Calculations on wurtzite AlN with Sc on 16.7% of the cation sites ((0001) film at -1% biaxial strain, one quasi-random Al40Sc8N48 cell) with r²SCAN (remark: not checked against measurements) yield a lattice parameter a of 3.152 Å and a lattice parameter c of 5.048 Å.

With PBEsol ΔSCF on r2SCAN+rVV10 geometries, we obtain for a Cl atom (in HCl, which has no bond to the surface; bonded to H; accepting an H bond from O, donating an H bond to O) of reacted PCl3 (split into Cl2P (on O) and HCl (with H from the slab, with no bond to the surface)) on hydroxylated α-Al2O3(0001), with 15.3 bridging OH per nm² (coverage 0.73 per nm²) (remark: its lab check passed, but had no case like this; other products may be lower) a Cl 2p3/2 binding energy (referenced to the vacuum level of the adsorbate-free surface, calibrated to one measured line) of 202.93 eV.

Calculations on randomly placed Ge atoms on Si sites in TiSi2 [Fddd] (11.9 per 100 lattice sites, or 18% of the Si sites, atoms at rest, averaged over directions) with PBEsol + Kubo-Greenwood (remark: not checked against measurements; over 15% unsure, as the sampled cells differ; the extrapolation to zero broadening is over 20% unsure; may be somewhat high, as the method gives the perfect crystal a resistivity too) yield a ρ_0 of 4.3 μΩ·cm and a residual resistivity per unit defect concentration of 0.36 μΩ cm per % of sites.

Calculations on the 9 O atoms (those within 4 Å of the defect) at an O vacancy holding one H (charge -1; as H on metal; the missing O was bonded to 1 Ga and 2 Zn; nearest metals Ga at 1.8 Å, Zn at 2.3 Å, Zn at 2.7 Å, In at 3.1 Å and Ga at 3.8 Å) in low-density amorphous InGaZnO4 (4.75 g/cm³) with r²SCAN (remark: not checked against measurements; a learned potential made the glass; metals trap two of the electrons, and in HSE06 such forms are almost never as stable as charge +1; without the cell's charged background, about 0.2 eV higher per unit of positive charge) yield a mean initial-state chemical shift in O 1s binding energy with respect to the same sites in the defect-free host of -0.03 eV.

With B3LYP-D4/C-PCM, we obtain for the first activated complex formed as HF splits the silicon–germanium bond of Si(GeH3)3-GeH3 (a cluster mimicking SiGe) in aqueous solution (3 further explicit waters, etchant at 1 mol/L, associative path; at this point: Si-F forms and 2 H transfers) a d(Si–Ge) for the bond to the leaving group of 2.599 Å, an imaginary-mode frequency ν_i (magnitude) of 62 cm⁻¹, a bond-forming Si–F distance of 1.797 Å and an entering group–reaction centre–leaving group angle of 179 deg.

Calculations on (3-dimethylaminopropyl)dimethylindium adsorbed on hydroxylated wurtzite ZnO(10-10), with 3.0 terminal OH, 3.0 bridging OH and 3.0 H2O per nm² (coverage 0.75 per nm², intact) with r2SCAN+rVV10 (remark: not checked against measurements) yield an electronic adsorption energy ΔE_ads, exothermic negative of -0.86 eV.

With PBEsol (partly with r2SCAN force constants) + T-matrix and Boltzmann transport, we obtain for the point defect P(Mg) in B1 magnesia ([defect] = 1×10²⁰ cm⁻³, q = +1, ignoring scattering from mobile carriers) (remark: the same calculation in r2SCAN missed its lab check on dopants that give free carriers) a lattice thermal conductivity at room temperature with defect scattering from the mass difference only of 53.3 W m⁻¹ K⁻¹.

With GGA-PBEsol, we obtain for the band of the O-H stretch of hydrogen-bonded OH bonded to Si (one mode per cell) at the reacting site after the step O-H* + InMe3 → O-InMe2* + CH4 on α-cristobalite SiO2(101) surface with 4.9 single silanol groups per nm² (A_cell = 1.6 nm²) (remark: not checked against measurements; the product may have lower forms) an absolute IR intensity A per cell (E-field perpendicular to the surface) of 8.1 km/mol.

Calculations on the etch step *Zr + *OH + HBr(g) → *Zr-Br + H2O(g) (HBr turning OH into H2O; once the site has reacted with 1 HBr) on adsorbate-free m-ZrO2(-111) (A = 1.33 nm² per surface cell) with rev-vdW-DF2//r2SCAN+rVV10 (remark: not checked against measurements; other bonds change too) yield an E_rxn at the best site found, isolated reactants to isolated products of -0.32 eV.

With r²SCAN, we obtain for interstitial H in a non-crystalline In-Ga-Zn mixed oxide (In:Ga:Zn = 2:1:3 by moles of metal) (S5 (162-atom structural model)) (remark: a learned potential made the glass; not checked against measurements; the RPA puts such levels lower in energy) a (+1/-1) transition level below the conduction band minimum (most stable site for each charge state, hydride only for charge -1) of -1.10 eV.

Calculations on a surface Ni atom (bonded to 4 Si, and to Si of the adsorbate; level with the adsorbate-free surface's top heavy atom) beside reacted Si2H6 (split into H4Si2 (on Ni) and 2 × H (on Si)) on clean NiSi(010) slab (Miller indices referred to the Pnma cell with b shortest) (surface coverage 0.89 nm⁻²) with r2SCAN on r2SCAN+rVV10 geometries (remark: the thin slab distorts; the surface is metastable, as it has a lower form; other products may be lower) yield a net Bader charge of the nickel atom in the ground state of -0.43 e and a q_Bader(Ni) with the core hole (hole charge included) of -0.07 e.

Calculations on the point defect Ru(Hf) in m-hafnium dioxide (charge +2, spin 1, about C1 symmetry, nucleus: Hf with 7 O at 2.03 to 2.23 Å, 3.43 Å from the atom with the most spin) with HSE06 (remark: hardly checked against measurements for such a metal; the isotropic part lacks core polarization) yield a Hf-177 isotropic HFCC of 5.87 MHz and a dipolar ¹⁷⁷Hf hyperfine coupling constant T (A∥ = a_iso + 2T) of 0.88 MHz.

Calculations on Hf0.5Zr0.5O2 + 6.25 at.% Sc (cation basis), orthorhombic Pbca, antipolar, with 1.56% of O sites empty to balance the dopant charge (epitaxial constraint: polar phase (001), biaxial strain -1%, orientation of lowest energy for this phase, 1 SQS, Hf15Zr15Sc2O63) with r2SCAN+rVV10 yield an average QTAIM atomic charge of Sc of 2.11 e, an average QTAIM atomic charge of Hf of 2.73 e, an average QTAIM atomic charge of Zr of 2.69 e and an average QTAIM atomic charge of O of -1.35 e.

Calculations on the splitting of a free POCl2 molecule into neutral POCl and Cl fragments with CCSD(T)//ωB97X-D3(BJ) (remark: not checked against measurements) yield a bond strength (BDE, 0 K) of 1.53 eV.

With r2SCAN+rVV10, we obtain for t-phase HfO2 (P42/nmc) with 3.12% Mg (cation-site basis) and 1.56% compensating O vacancies (O-site basis) (epitaxial constraint: polar phase (001), biaxial strain +1%, orientation of lowest energy for this phase, 1 SQS, Hf31MgO63) (remark: the tetragonal cell is distorted, and is tetragonal only on average) an average Born effective charge of Mg of 2.25 e, an average Born effective charge of Hf of 5.16 e and an average Born effective charge of O of -2.58 e.

Calculations on a pair of neutral Ag and Ba atoms in vacuum (lowest electronic state found, unrestricted calculation) with scalar-relativistic r2SCAN yield a mean-square total spin ⟨S²⟩ at a distance of 0.8 Å of 3.76, a mean-square total spin ⟨S²⟩ at a distance of 0.9 Å of 0.76, a mean-square total spin ⟨S²⟩ at a distance of 1 Å of 0.77, a mean-square total spin ⟨S²⟩ at a distance of 1.1 Å of 0.77, a mean-square total spin ⟨S²⟩ at a distance of 1.2 Å of 0.77 and a mean-square total spin ⟨S²⟩ at a distance of 1.3 Å of 0.77.